Calculated properties

Sr2(PO4)F (I-42d) | DFT-r2SCAN | magnetic moment: 0.00 μB per atom